Co3PtNi2 in P2/m, +2.25% uniaxial strain along [010]; DFT (PBEsol); total magnetic moment per atom 1.1 μB/atom